Calculated properties

Formula	Space group	System	lab value	Theory	Remark	Result
GeS<sub>2</sub>	I-42d, No. 122	-	GeS2 (amorphous): optical gap 3.2 eV (298 K, approximate)	G0W0 with spin-orbit coupling	-	computed bandgap energy 4.31 eV
Ca<sub>3</sub>Ga<sub>3</sub>N<sub>5</sub>	P-1, No. 2	-	-	a photodiode's simulation (drift-diffusion, with HSE06's gap and AMSET on r²SCAN's bands)	for evenly absorbed light, since the calculation absorbs none	photodiode 3 dB bandwidth 12.07 GHz; saturation current density J<sub>sat</sub> 5570.8 A/cm²
(3 1 0)-oriented In<sub>4</sub>PbBi<sub>3</sub> surface	I4/mcm, No. 140	-	-	DFT-r2SCAN	-	work function 4.15 eV
spinel CoCr<sub>2</sub>O<sub>4</sub>	-	temperature: 300	-	DFT-PBEsol	without scattering by spins	largest principal value of the PBEsol BTE lattice thermal conductivity tensor at 300 K 31.14 W/mK; average lattice thermal conductivity of the isotopically pure crystal at 300 K (BTE, PBEsol) 31.30 W/mK; PBEsol lattice thermal conductivity κ<sub>a</sub> at T = 300 K from the Peierls–Boltzmann equation 31.14 W/mK; lattice thermal conductivity along the b axis at 300 K from the Boltzmann transport equation with PBEsol 31.14 W/mK; c-axis lattice thermal conductivity at 300 K (BTE, PBEsol) 31.14 W/mK